Computed values

In the lab, undoped TiO2 (anatase, I41/amd) shows a band gap of 3.2 eV (bulk).
Q: What does HSE06 give for the Se_O defect in anatase titanium dioxide (1 in every 20 substituted)?
A: The calculated widest gap in the density of states around E_F is 2.032 eV and the calculated gap between the highest occupied and lowest unoccupied levels is 2.032 eV.

Task: estimate the PBEsol result for the v_P (q = 0) defect (site 4 of 6) in Al1 In6 P6 Sb1 (R3m, rhombohedral) (42 atoms per supercell) (remark: doubtful: it relaxed to a cell whose proportions differ from the given one's by over 8%).
Answer: calculated gap between the highest occupied and lowest unoccupied levels 0.000 eV

Task: estimate the HSE06 result for the Va_S (q = 0) defect (site 2 of 3) in Mo2 S3 Te5 V2 (P3m1, trigonal) (36-site supercell, all Δμ = 0 relative to the elemental phases) (remark: doubtful: it includes the strain energy of another functional's geometry).
Answer: energy of formation 0.27 eV

Task: estimate the TM result for Al1 Ca2 Zn3 (P6₃/mmc, hexagonal).
Answer: average DOS within approximately ±0.4 eV of the Fermi level 0.394 states/eV per atom

Q: What does r2SCAN give for the Cl_S defect in Mg4 S1 Te3 (Pmm2, orthorhombic) (1 in every 4 substituted)?
A: The a-axis lattice constant is 4.512 angstrom, the cell length b is 8.921 angstrom, the length of lattice vector c is 6.186 angstrom, the average distance from the dopant site to its 4 nearest neighbors is 2.786 angstrom and the per-atom volume change ΔV/V_0 is 1.686 %.

Task: estimate the HSE06 result for the Nb_K (q = 0) defect (site 2 of 2) in K3 Nb2 O9 Ti1 (P3̄m1, trigonal) (30 atoms per supercell).
Answer: average DOS within approximately ±0.4 eV of the Fermi level 0.006 states/eV per atom

Task: estimate the PBEsol result for the Te_Sb defect in As3 In5 N1 Sb1 (R3m, rhombohedral) (1 in every 4 substituted).
Answer: ΔE_sub -0.44 eV

Task: estimate the PBEsol result for Pb3 S3 Sn2 Te2 (Cm, monoclinic).
Answer: a-axis lattice constant 7.420 angstrom, cell length b 4.283 angstrom, length of lattice vector c 17.61 angstrom, calculated density 7.256 g cm⁻³, mean nearest-neighbour (NN) spacing 2.951 angstrom and mean nearest-neighbour (NN) distance of tellurium for a coordination number of 6 3.154 angstrom

Task: estimate the PBEsol result for a neutral Y vacancy (12-fold site) in Y5Zn2Bi (I4/mcm) (32-atom cell).
Answer: average DOS within approximately ±0.4 eV of the Fermi level 0.955 states/eV per atom

Task: estimate the r2SCAN result for Co4 Ir2 Pt1 (C2, monoclinic).
Answer: volume per atom 12.9 Å³ per atom

Task: estimate the HSE06 result for a (112̄0) slab of F6 Ga1 Li1 Tl2 (P3̄m1, trigonal) (d_slab = 11.7 Å).
Answer: calculated band gap E_g 6.07 eV

Q: What does HSE06 give for the Hf_Pt (q = 0) defect in Al1 Hf2 Pt2 Sb1 (Fdd2, orthorhombic) (24 atoms per supercell)?
A: The calculated gap between the highest occupied and lowest unoccupied levels is 0.000 eV.

Task: estimate the PET-OMat-S (machine-learned potential) result for the Ga_Zn defect in Ba3 P4 Zn2 (C2/m, monoclinic) (1 in every 8 substituted).
Answer: ΔE_sub 0.29 eV

Task: estimate the r2SCAN+SOC result for Ge4 Sc1 Y1 (P2/c, monoclinic).
Answer: average DOS within approximately ±0.4 eV of the Fermi level 0.372 states/eV per atom

Q: What does HSE06 give for SrSnS2 (P21/m)?
A: The calculated band gap E_g is 0.74 eV.

Q: What does r2SCAN give for MnRuP4 (P2/m)?
A: The net magnetization is 0.17 Bohr magnetons per atom.

Q: What does LDA give for Al1 Ir2 Pt3 (Cmmm, orthorhombic)?
A: The average DOS within approximately ±0.4 eV of the Fermi level is 1.020 states/eV per atom.

Task: estimate the PET-OMat-S (machine-learned potential) result for Al1 Ga1 In10 P12 (Cm, monoclinic).
Answer: G_H 33.12 GPa, Hill Young's modulus E_H 84.20 GPa, highest zone-center phonon frequency of the computed cell 395.1 cm-1, E_mix (ref. In₅AlP₆ and In₅GaP₆, both Pm) 0.096 meV per atom, ν (Hill average) 0.271 and empirically predicted hardness H_V 5.001 GPa

Task: estimate the TM result for the Ge_B defect (next to 1 F and 3 O) in B2 Bi1 F1 O4 (P3₂, trigonal) (1 in every 6 substituted) (remark: doubtful: it includes the strain energy of another functional's geometry).
Answer: ΔE_sub 4.13 eV

Q: What does HSE06+D3(BJ) give for Cu substituting for Sn in SnZrNb2S8 (P3m1) (1 in 4)?
A: The average DOS within approximately ±0.4 eV of the Fermi level is 0.330 states/eV per atom.

Q: What does r2SCAN give for the v_Ga (q = 0) defect (site 7 of 8) in As4 Ga8 P1 Sb3 (R3m, rhombohedral) (48-site supercell, all Δμ = 0 relative to the elemental phases)?
A: The energy of formation is 3.68 eV.

Q: What does PBEsol give for the In_Ga defect in Al1 Ga2 Ir3 (P4/mmm, tetragonal) (1 in every 8 substituted)?
A: The ΔE_sub is 1.10 eV.

Task: estimate the DD-RSH-CAM result for the B_C defect (site 3 of 3) in silver tricyanomethanide (Ima2, orthorhombic) (1 in every 32 substituted).
Answer: calculated widest gap in the density of states around E_F 3.938 eV, calculated gap between the highest occupied and lowest unoccupied levels 2.172 eV, total magnetic moment per cell 1 μ_B and highest spin moment of any atom 0.242 μ_B

Q: What does AM05 give for the Ge_Sb defect in O4 Sb1 Sc1 (I4₁md, tetragonal) (1 in every 4 substituted) (remark: doubtful: the moment doesn't fit the electron count, so bands are partly filled on this k-mesh)?
A: The total magnetic moment per cell is 0.884 μ_B and the highest spin moment of any atom is 0.180 μ_B.

Q: What does PBEsol+DMFT give for Co2 Ge2 Pd1 (P4/mbm, tetragonal)?
A: The largest lasting magnetic moment of any d shell in the paramagnetic regime is 0.173 μ_B, the largest instantaneous d-shell magnetic moment is 1.372 μ_B and the quasi-particle mass in units of the bare band mass is 1.369.

Task: estimate the r2SCAN result for the Sc_Ta defect in C2 Mo2 Nb1 Ta1 (P3m1, trigonal) (1 in every 4 substituted).
Answer: ΔE_sub 0.01 eV

Task: estimate the HSE06 result for LaTa2Fe3 (P4/mmm) (remark: doubtful: it includes the strain energy of another functional's geometry).
Answer: ΔH_f 0.53 eV/atom

Task: estimate the LDA result for an ultrathin sheet of Se10 Sn2 Ta1 Ti2 (C2/m, monoclinic) (2L).
Answer: electron work function 5.77 eV

Q: What does r2SCAN give for a (112̄0) slab of Ca2 La1 N2 (R3̄m, rhombohedral) (d_slab = 3.7 Å)?
A: The electron work function is 1.82 eV.

Task: estimate the PET-OMat-S (machine-learned potential) result for Al2 In1 Mn1 S8 Zn2 (C2/m, monoclinic).
Answer: G_H 36.10 GPa, Hill Young's modulus E_H 92.78 GPa, highest zone-center phonon frequency of the computed cell 384.5 cm-1, E_mix (ref. Zn₂In₃MnS₈ and Zn₂Al₃MnS₈, both R3̄m) 13.65 meV per atom, ν (Hill average) 0.285 and v_L (polycrystal) 5.635 km s⁻¹

Task: estimate the HSE06 result for a (100) film of In8Se (about 11 Å thick, with Al for the outermost In) (remark: doubtful).
Answer: average DOS within approximately ±0.2 eV of the Fermi level 0.325 states/eV per atom

Q: What does r2SCAN give for Ni1 V7 (Im3̄m, cubic)?
A: The a-axis lattice constant is 5.890 angstrom.